Calculated properties

Within HSE06 on r2SCAN geometries, a Ga atom (bonded to 4 O; 2.42 Å from the defect) at interstitial H (charge -1; as a hydroxyl; nearest metals Ga at 2.4 Å, In at 2.6 Å, Ga at 2.7 Å, Zn at 2.8 Å and In at 3.3 Å) in InGaZnO₄ (amorphous) (remark: such values missed their lab check; a learned potential made the glass; it may ionize in a larger cell; metals trap two of the electrons, and in HSE06 such forms are almost never as stable as charge +1) is found to have a nuclear quadrupole coupling constant C_Q of ⁷¹Ga of -20.5 MHz.